{"compound": "pristine Cu(111)", "system": "reaction Ru(EtCp)2 → C14H17Ru* + H* (by C-H scission; Ru(EtCp)2 = bis(ethylcyclopentadienyl)ruthenium) at a full inhibitor layer of HCOOH (bound by HCOOH → CHO2* + ½ H2; 6.7 per nm²), 1.48 nm² cell", "method": "r2SCAN+rVV10", "remark": "an unconfirmed saddle; the inhibitors move aside, over an unknown barrier", "Bader charge of the reacting Cu atom at the transition state [e]": 0.20, "Bader charge of the reacting C atom at the transition state [e]": -0.17, "Bader charge of the reacting H atom at the transition state [e]": -0.13}